compound & functional & remark & result \\
\hline
diamond(110)–Zr3Ga2 interface & r²SCAN & - & energy per unit interface area 3.10 J/m² \\
Zr(0001) on a NbBO4(100) substrate & r²SCAN+rVV10 with HSE06 band edges & this method failed a lab check: a barrier's change between two metals on one substrate & electron injection barrier 0.44 eV; hole injection barrier 3.87 eV \\
Ge/Si1−xGex (x = 0.15625) interface on a (001) Si0.25Ge0.75 substrate & HSE06 with spin–orbit coupling & - & barrier height for electrons going from Ge to Si0.84375Ge0.15625 -0.602 eV; barrier height for holes going from Ge to Si0.84375Ge0.15625 0.576 eV; computed band gap of Ge 0.704 eV; computed band gap of Si0.84375Ge0.15625 0.678 eV \\
SiGe(110)–Ti3Pd5 interface & r²SCAN & - & energy per unit interface area 0.03 J/m² \\
CuInSe2(110) grown on AlInP2(100) [zincblende (110)] & r²SCAN+rVV10 & - & work of separation per unit interface area 1.64 J/m²; smallest atom-to-atom distance between the two slabs 2.23 Å; dipole-induced energy shift at the interface -0.08 eV \\
TaNi2(112) on a GeS(100) substrate & r²SCAN+rVV10 with HSE06 band edges & this method failed a lab check: a barrier's change between two metals on one substrate & electron injection barrier 0.80 eV; hole injection barrier 0.89 eV \\
Si0.9375Sn0.0625/Si0.75Ge0.25 on Si(110) & HSE06 with spin–orbit coupling & - & barrier height for electrons going from Si0.9375Sn0.0625 to Si0.75Ge0.25 0.134 eV; barrier height for holes going from Si0.9375Sn0.0625 to Si0.75Ge0.25 -0.006 eV; computed band gap of Si0.9375Sn0.0625 0.778 eV; computed band gap of Si0.75Ge0.25 0.907 eV \\
AlB2-type YSi2(10-11) on a LaFeO3(100) substrate & r²SCAN+rVV10 with HSE06 band edges & this method failed a lab check: a barrier's change between two metals on one substrate & electron injection barrier 1.06 eV; hole injection barrier 2.60 eV \\
CdTe(110)/InGaSb2(112) [zincblende (110)] heterojunction, coincidence cell 2 & r²SCAN+rVV10 with HSE06 band edges & not checked against measurements & barrier height for holes going from CdTe to InGaSb2 -0.82 eV; barrier height for electrons going from InGaSb2 to CdTe 0.36 eV \\
In(101) grown on AlInP2(100) [zincblende (110)] & r²SCAN+rVV10 & this method failed a lab check: work of separation & work of separation per unit area 0.90 J/m² \\
MoSi2N4/MoxW1−xTe2 (x = 0.75) bilayer & HSE06 with r²SCAN's spin-orbit shift & - & computed band gap of Mo0.75W0.25Te2 1.328 eV; computed band gap of MoSi2N4 2.396 eV \\
AlN(0001)–MoP interface & r²SCAN & - & energy per unit interface area 2.07 J/m² \\
SnTe(100) grown on SiB3(100) & r²SCAN+rVV10 & - & work of separation per unit area 2.45 J/m²; shortest nearest-neighbour distance across the interface 2.25 Å; dipole-induced potential shift at the interface -0.96 eV \\
NiAl(110) grown on CaNb2O4(100) & r²SCAN+rVV10 & - & shortest nearest-neighbour distance across the interface 2.67 Å; dipole-induced potential shift at the interface 1.10 eV \\
4H-SiC–a-HoYO3 interface & dielectric-dependent PBE0 & a learned potential made the glass; 4f levels left out & computed band gap of the dielectric 5.662 eV \\
AuSn4(001) grown on hexagonal BN(0001) & r²SCAN+rVV10 & - & shortest nearest-neighbour distance across the interface 3.57 Å; dipole-induced potential shift at the interface 0.39 eV \\